DFT results

When the uncharged aqueous species [VO(OH)2(H2O)2] (trigonal bipyramidal, doublet) is calculated with B3LYP-D4/C-PCM with no outer waters, the vanadium–oxo bond distance is 1.614 Å, the V–OH distance is 1.878 Å and the V–OH2 bond length is 2.105 Å.